| Formula | Space group | Method | Remark | Result |
|---|---|---|---|---|
| AsBa$_2$OPZn$_2$ | No. 8 | DFT (LDA) | doubtful: it includes the strain energy of another functional's geometry | heat of formation -1.3 eV/atom |
| Ca3Cu2Hg2P4 | P-3m1 | PET-OMAD-S (machine-learned potential) | - | heat of formation -0.6 eV/atom |
| CaMg2Pt | Cmcm | vdW-DF2 | - | volume per atom 24 Å^3/atom |
| As$_2$GeMg | No. 122 | PET-OMat-S (machine-learned potential) | - | volume per atom 26 Å^3/atom |